Calculated properties

ωB97M-V/SMD//B3LYP-D4 with no outer waters gives [Al(C$_2$H$_6$O$_2$)(H$_2$O)$_5$]3+ in water (octahedral, singlet, ligand bound by 1 alcohol OH, protonated at alcohol O and coordinated alcohol O; ligand, in any protonation state: ethylene glycol) a Wiberg bond order from Al to the ligand's alcohol OH of 0.37, a minimum aluminum–water Wiberg bond index of 0.37 and a maximum aluminum–water bond order (Wiberg) of 0.40.